Mg<sub>2</sub>ZnO<sub>3</sub> (space group Immm, No. 71), -2.4% isotropic strain within the (010) plane by PBEsol -> elastic strain energy 11.86 meV atom⁻¹, average in-plane stress (tensile positive) -8.634 GPa
zinc-blende AlAs (space group F-43m), +1% biaxial strain in the (111) plane by GFN1-xTB (tight binding) -> elastic strain energy 1.709 meV atom⁻¹, average in-plane stress (tensile positive) 1.246 GPa
TaNbC<sub>2</sub> (space group P4/mmm, No. 123), -0.75% isotropic strain within the (110) plane by SevenNet-l3i5 (machine-learned potential) -> elastic strain energy 2.957 meV atom⁻¹, average in-plane stress (tensile positive) -5.669 GPa
scheelite HfGeO<sub>4</sub>, ε = -1.5% along [100], all other strain components zero by PET-OMat-S (machine-learned potential) -> elastic strain energy 3.150 meV atom⁻¹, uniaxial stress (tension positive) -6.383 GPa
LaLuO<sub>3</sub> (space group P3m1, No. 156), strained +2.25% in shear between [0001] and [1-100] by PBE -> elastic strain energy 1.399 meV atom⁻¹, τ 1.335 GPa
W<sub>2</sub>MoSi<sub>6</sub> (space group C222, No. 21), -1% isotropic strain within the (001) plane by PBE -> elastic strain energy 3.626 meV atom⁻¹, average in-plane stress (tensile positive) -4.275 GPa
Ti2SiGe (space group Pmmm), +3.38% shear strain between [001] and [010] by PET-OMat-S (machine-learned potential) -> elastic strain energy -0.149 meV atom⁻¹, τ -0.140 GPa
Bi<sub>5</sub>SbTe<sub>9</sub>, 2D form, biaxial strain ε<sub>∥</sub> = -0.5% by PBEsol -> elastic strain energy 0.384 meV atom⁻¹, mean in-plane 2D stress (positive = tensile) -0.367 N/m
WS<sub>2</sub>, 2D form, +3% uniaxial strain along the shortest lattice vector by PBE -> elastic strain energy 10.15 meV atom⁻¹, uniaxial membrane stress (negative in compression) 3.652 N/m
Mn<sub>2</sub>AuIn (space group P4/mmm, No. 123), -1% isotropic strain within the (110) plane by MACE-MPA-0 (machine-learned potential) -> elastic strain energy 1.958 meV atom⁻¹, average in-plane stress (tensile positive) -1.892 GPa
CdZn<sub>3</sub>S<sub>2</sub>Te<sub>2</sub> (space group P-4m2, No. 115), +1.6% biaxial strain in (001), no Poisson relaxation by Stillinger-Weber (force field) -> elastic strain energy 6.563 meV atom⁻¹, average in-plane stress (tensile positive) 2.473 GPa
SnGeTe<sub>2</sub> (space group P4/mmm, No. 123), +2% isotropic strain within the (001) plane by vdW-DF2 -> elastic strain energy 7.949 meV atom⁻¹, average in-plane stress (tensile positive) 1.640 GPa
Mg<sub>3</sub>ZnO<sub>4</sub> (space group R-3m, No. 166), +1% strain applied along the [0001] axis by PBEsol -> elastic strain energy 0.879 meV atom⁻¹, uniaxial stress (tension positive) 2.902 GPa
WMoS4, sheet, +3.2% uniaxial strain along a shortest lattice vector by PBEsol -> elastic strain energy 11.66 meV atom⁻¹, uniaxial membrane stress (negative in compression) 3.929 N/m
HfTi3Si4 (space group P21/m), -0.75% uniaxial strain along [100] by MACE-MPA-0 (machine-learned potential) -> elastic strain energy 0.699 meV atom⁻¹, uniaxial stress (tension positive) -1.933 GPa
brownmillerite Sr<sub>2</sub>In<sub>2</sub>O<sub>5</sub> (space group Ima2, No. 46), ε = -3% along [001], all other strain components zero by PBE -> elastic strain energy 7.634 meV atom⁻¹, uniaxial stress (tension positive) -4.948 GPa